Calculated properties

Task: estimate the r2SCAN result for orthorhombic Al<sub>6</sub>Ir<sub>5</sub>Rh in Cmmm, orthorhombic.
Answer: bare Drude plasma energy 4.23 eV, smallest principal value of unscreened ħω_p 4.14 eV, energy of the lowest plasmon mode 21.38 eV, α<sub>s</sub> (opaque sample) 49 %, luminous transmittance of a 10 nm thick film 33 % and width of the hyperbolic region 0.00 eV

Q: What does r2SCAN give for tetragonal Hg<sub>3</sub>Ca<sub>5</sub> in I4/mcm, tetragonal?
A: The bare Drude plasma energy is 2.98 eV, the smallest principal value of unscreened ħω_p is 2.79 eV, the energy of the lowest plasmon mode is 3.93 eV, the width of the transparent region above the plasmon frequency is 0.00 eV, the plasmonic quality factor −ε<sub>1</sub>/ε<sub>2</sub> at 633 nm is 1.1 and the α<sub>s</sub> (opaque sample) is 27 %.

Task: estimate the r2SCAN result for tetragonal Zn<sub>4</sub>Pd<sub>2</sub>Ni in I4/mmm, tetragonal.
Answer: bare Drude plasma energy 6.62 eV, smallest principal value of unscreened ħω_p 6.23 eV, energy of the lowest plasmon mode 12.14 eV, plasmonic quality factor −ε<sub>1</sub>/ε<sub>2</sub> at 633 nm 0.85, α<sub>s</sub> (opaque sample) 30 % and luminous transmittance of a 10 nm thick film 35 %

Task: estimate the r2SCAN result for trigonal AlPbTeO<sub>6</sub> in P-31c, trigonal.
Answer: bare Drude plasma energy 2.74 eV, smallest principal value of unscreened ħω_p 2.43 eV, energy of the lowest plasmon mode 1.39 eV, onset of interband transitions 1.74 eV, width of the transparent region above the plasmon frequency 0.35 eV and α<sub>s</sub> (opaque sample) 73 %